First-principles data

Ti2Au3 in C2/m
functional: DFT (r2SCAN)
net magnetization: 0.44 μB/atom

monoclinic Sc4PAsBiSb in P2/m, No. 10
functional: DFT-PBEsol
volume: 21.9 Å^3/atom